{"formula": "BaMnTaO₅", "sg": "C2/m", "xc": "r2SCAN+U", "energy of formation [eV per atom]": -2.9}
{"formula": "Mg₂Al₄Se₇S", "sg": "R3m", "xc": "r2SCAN", "energy of formation [eV per atom]": -1.2}